DFT results

| crystal | space group | case | functional | remark | result |
|---|---|---|---|---|---|
| polar Pca2₁ phase of Hf0.5Zr0.5O2 with 6.25 cat.% Ge | - | (001) film at 0% biaxial strain, one quasi-random Hf15Zr15Ge2O64 cell, single domain, axis 1 the long one and 3 along the polarization as counted from fluorite | GGA-PBEsol | not checked against measurements | piezoelectric coefficient e33 -1.66 C/m²; piezoelectric coefficient e31 -2.30 C/m²; piezoelectric coefficient e32 -1.79 C/m²; piezoelectric coefficient e15 -0.42 C/m²; piezoelectric coefficient e24 0.81 C/m² |
| otherwise H-covered GaN(0001) | - | reaction NH3(g) + CH3* → NH2* + CH4(g) (exchange with a surface group; the molecule's H atom bonds to the surface group's C atom, and the rest of the molecule stays on the surface) at a surface B atom next to Ga, H on three top atoms in four, a neighbouring Ga bears H, 1.05 nm² cell | rev-vdW-DF2//r2SCAN+rVV10 | not checked against measurements | E_ads before reaction (negative = bound) -1.71 eV; energy of the separated products relative to the separated reactants -0.88 eV; reaction energy excluding product desorption (separated reactants to adsorbed products) -1.05 eV; desorption energy of the gas-phase product 0.17 eV |
| gas-phase ion-pair formation e⁻ + MoCl3(OMe) → MoCl3⁻ + OCH3⁺ (rearranged) + e⁻ | - | - | PBE0-D3(BJ)//ωB97X-D3(BJ) | not checked against measurements | thermochemical threshold Eth(0 K) 8.13 eV |
| amorphous phase of In-Ga-Zn-O with 5:1:6 cation stoichiometry | - | In atom (bonded to 5 O; to 6 O without the defect; 2.49 Å from the defect) at an O vacancy holding one H (charge -1; as H on metal; the missing O was bonded to 2 In and 2 Zn; nearest metals In at 1.6 Å, In at 1.9 Å, In at 2.5 Å, Zn at 2.5 Å and Zn at 2.8 Å) | r²SCAN | such values missed their lab check, which had only other elements; a learned potential made the glass; it may ionize in a larger cell; metals trap two of the electrons, and in HSE06 such forms are almost never as stable as charge +1; includes a lasting rearrangement of the glass; the sign means little, as η is near 1 | QCC C_Q for In-115 134 MHz; electric-field-gradient (EFG) asymmetry η 0.94 |
| adsorbate-free Si(100) with buckled Si-Si dimers in a p(2×2) arrangement | - | C atom (in C3H9Si; bonded to 3 H and Si; one of 3 alike) of the adsorbed product of the step SiMe3Cl → SiMe3* + Cl*, coverage 0.85 per nm² | PBEsol ΔSCF on r2SCAN+rVV10 geometries | not checked against measurements; the product may have lower forms | C 1s CLS (ref.: C bonded to 3 H and 1 Si in gas-phase TMSCl) -1.20 eV |
| Si dangling bond (backed by two Si and one O) with B in place of the Si near the interface of La-doped HfO2/SiO2 on Si(001) | - | 0.4 Å into the Si from interface 4, the lower (001) face of Si against SiO2 | r²SCAN | one site in one model; not checked against measurements | passivation reaction energy (negative if exothermic) exchanging atoms with α-rhombohedral B and Si (Fermi level at mid-gap of Si) -0.10 eV |
| clean α-Al2O3(0001) surface | - | surface O atom (bonded to 3 Al, and to Zn of the adsorbate; 0.1 Å below the adsorbate-free surface's top heavy atom; one of 2 alike) beside reacted ZnMe2 (split into CH3Zn (on O) and CH3 (on Al)), coverage 0.73 per nm² | r2SCAN ΔSCF on r2SCAN+rVV10 geometries | its lab check passed, but had no case like this; other products may be lower | O 1s XPS binding energy referred to the vacuum level of the surface before adsorption and calibrated to a single measured peak 535.41 eV; O 1s chemical shift referenced to the substrate's own O 1s line 0.08 eV; O 1s CLS in the initial-state approximation, relative to the substrate peak 0.02 eV; O 1s core-level shift from the substrate line (final-state part only) 0.06 eV |
| Mo2N | I41/amd | Mn_i migration | PBEsol on r2SCAN geometries | not checked against measurements; the host's order may not be its lowest; the perfect host can distort, which makes this less sure; a lower, rearranged form of the interstitial may be missing; a lower path may be missing | activation energy for migration in three dimensions 0.40 eV; formation energy of the highest transition state for Mn migration, referenced to bulk Mn 4.44 eV |
| rearranged form of amorphous InGaZnO4 with OH | - | recoil ejection of Ga(OH) from the surface, kick along the outward normal to the group Ga(OH) as a whole, which has 3 Ga-O bonds to the surface and whose Ga lies 2.48 Å below the highest atom, 1.16 nm² cell at 0 K, one trajectory after a recoil of 16.61 eV | r2SCAN molecular dynamics | may be off, as the trajectory didn't conserve energy well; a learned potential made the glass | sphere-integrated magnetic moment on the Ga(OH) fragment after 82.23 fs 0.00 μ_B; sphere-integrated magnetic moment on the Ga(OH) fragment after 100.23 fs 0.00 μ_B; sphere-integrated magnetic moment on the Ga(OH) fragment after 121.23 fs 0.00 μ_B; sphere-integrated magnetic moment on the Ga(OH) fragment after 143.43 fs 0.00 μ_B; sphere-integrated magnetic moment on the Ga(OH) fragment after 172.35 fs 0.00 μ_B; sphere-integrated magnetic moment on the Ga(OH) fragment after 205.35 fs 0.00 μ_B |
| Si0.5Ge0.5(100)-(2×1), with one H on each dimer atom | - | C atom (in C4F6; bonded to 2 F and C, and to Si of the surface) of reacted hexafluorobutadiene (inserted into a surface Ge-Si bond), coverage 0.82 per nm² | r2SCAN+rVV10 | one random arrangement of the alloy; other products may be lower | d_C-F 1.38 Å; C–C bond length 1.48 Å; C–Si(surf) bond length 1.95 Å; height h above the top non-H atom of the adsorbate-free slab 1.6 Å |
| Pt | Fm-3m | Te_Pt at the (111) CTB | r²SCAN | this method missed its lab check | Δγ per 1% of sites (dilute random solution estimate) -6.4 mJ/m² |
| gas-phase reaction Si(CH3)3(NHSi(CH3)3) + cyclo[CH2SiH2CH2SiH2] → Si(CH3)3(CH2SiH2CH2SiH2NHSi(CH3)3) | - | second reactant: a molecular model of a carbosilane ring of two Si; surface modeled: a low-k organosilicate | ωB97M-V//ωB97X-D3(BJ) | - | Eckart transmission coefficient for the highest-energy transition state at 100 °C 1; Eckart transmission coefficient for the highest-energy transition state at 200 °C 1; Eckart transmission coefficient for the highest-energy transition state at 300 °C 1; Eckart transmission coefficient for the highest-energy transition state at 400 °C 1 |
| removal of one chlorine atom from an isolated MnCl2 molecule to leave MnCl | - | - | PBE0-D3(BJ)//ωB97X-D3(BJ) | not checked against measurements | bond cleavage energy at 0 K 4.48 eV |
| near-interfacial V_O defect with one S atom added, a-Al2O3 on a-InGaZnO4 | - | 2.0 Å into the amorphous Al2O3 from interface 1 | TASK | one site in one model; shallow levels aren't counted | equilibrium charge state for EF = E_VBM of a-InGaZnO4 2 e; stable charge state at the CBM of amorphous InGaZnO4 0.00 e |
| a-GaZnO (Ga:Zn = 1:2) | - | O atom (bonded to 2 Ga and 1 Zn; 3.38 Å from the defect) at an O vacancy holding one H (charge +1; as H on metal; the missing O was bonded to 4 Zn; nearest metals Zn at 1.8 Å, Zn at 2.0 Å, Zn at 2.5 Å, Zn at 3.0 Å and Ga at 3.0 Å) | r²SCAN | not checked against measurements; a learned potential made the glass; without the cell's charged background, about 0.2 eV higher per unit of positive charge; with the core hole its sign may differ | O 1s binding energy shift without final-state effects, relative to the O average in the defect-free film -0.22 eV; initial-state O 1s core-level binding energy shift relative to the same atom in the defect-free structure 0.21 eV |
| β-ZrF4(100) with one added ZrF4 unit | - | reaction Zr(hfac)3* + F* + Hhfac(g) → Zr(hfac)4* + HF(g) at the added Zr atom (originally bonded to 6 F), 1.54 nm² cell | RPBE//r2SCAN+rVV10 | not checked against measurements; a state may be metastable; crowded by its periodic images | reaction energy of the ligand's uptake 1.89 eV |